Q: What does HSE06 give for the Zr$_{5}$Fe$_{4}$Rh(101) surface [P4/mmm, No. 123] (film thickness 12.4 Å) (remark: doubtful: it includes the strain energy of another functional's geometry)?
A: The surface energy per unit area is 1.8 J m⁻².

Task: estimate the optB88-vdW result for the (001) surface of Au3In [Pmmn] (20.5 Å film).
Answer: near-Fermi-level density of states (DOS, window half-width ≈ 0.2 eV) 0.304 states/eV per atom